{"formula": "ZnGa₂In", "sg": "R3̄m, No. 166", "xc": "mBEEF", "remark": "doubtful: the cell isn't fully relaxed", "computed band gap [eV]": 0.0}
{"formula": "ordered Sn₀.₆Si₀.₄", "sg": "I4₁/amd, No. 141", "xc": "optB88-vdW", "lowest optical phonon at the zone centre (negative if imaginary) [cm⁻¹]": 37.34}